Calculated properties

Formula	Space group	System	Method	Result
monoclinic NiCu$_3$Cl$_8$	C2/m, no. 12	-	r2SCAN+U+rVV10	mean atoms-in-molecules (AIM) charge on Cu 1.02 e; mean atoms-in-molecules (AIM) charge on Ni 1.16 e; mean atoms-in-molecules (AIM) charge on Cl -0.53 e
orthorhombic MnGdKTe$_3$	Cmcm, no. 63	-	r2SCAN+rVV10	V/N 33.3 Å3/atom
Lu2Ni2In	P4/mbm	-	r2SCAN	absorption cross section per unit volume of a small sphere in water from 400 to 700 nm 19 μm²/μm³; absorption cross section per unit volume of a small sphere in water from 700 to 1350 nm 5.0 μm²/μm³
tetragonal Li$_2$RbF$_3$	I4/mmm, no. 139	-	r2SCAN	elastic tensor component C$_{11}$ 83.8 GPa; elastic tensor component C$_{12}$ 75.2 GPa; elastic tensor component C$_{13}$ 16.2 GPa; elastic tensor component C$_{33}$ 95.4 GPa; elastic tensor component C$_{44}$ 20.9 GPa; elastic tensor component C$_{66}$ 71.5 GPa
trigonal Sc$_2$LiCs$_3$Cl$_9$	P-3m1, no. 164	-	HSE06	maximum absolute site-projected moment within Sc spheres 0.33 Bohr magnetons
monoclinic Ga$_6$Pt$_3$La	P2$_1$/m, no. 11	-	r2SCAN	EFG tensor eigenvalue V$_{zz}$ for La 4.98 ×10²¹ V/m²; η of the EFG at La 0.38; La quadrupolar coupling constant C$_Q$ (absolute value) 24.8 MHz; highest ν$_{NQR}$(La) 5.24 MHz
rhombohedral ZnIrRhBa	R3m, no. 160	Ir-193 Moessbauer spectrometry	r2SCAN	Ir isomer shift relative to Ir metal 0.90 mm/s
hexagonal Cd$_2$Ho	P6/mmm, no. 191	-	r2SCAN	d$_{NN}$(Cd–Cd) 2.82 Å; minimum holmium–cadmium bond distance d$_{min}$ 3.31 Å